PFO adsorbed on Ir(111) by rev-vdW-DF2 => smallest bond length between O of the adsorbate and Ir of the surface 2.17 Å, smallest bond length between P of the adsorbate and Ir of the surface 2.27 Å, length of the O–P bond in the adsorbed state 1.56 Å, length of the P–F bond in the adsorbed state 1.58 Å